Calculated properties

CuNiP2O7 [C2] was studied in r²SCAN+U, where its effective mass of electrons along the crystallographic b axis equals 7.9 m0, its electron m* at 2° relative to [101] equals 20 m0 and its electron effective mass at 21° from the c axis equals 49 m0. Cd2AuPuO6 [C2/m] was studied in r²SCAN, where its nearest-neighbour bond length d(Pu–O) equals 1.89 Å, its nearest-neighbour bond length d(Au–O) equals 1.99 Å and its nearest-neighbour bond length d(Cd–O) equals 2.18 Å. Within r²SCAN, CoRh₄CuGa₂ [P4/mmm] is found to have a density of 10.7 g/cm^3. Within r²SCAN, YBC [C2/m] is found to have a reflectance dip wavelength of 430 nm and a reflectance at the local minimum of the reflection spectrum of 26 %.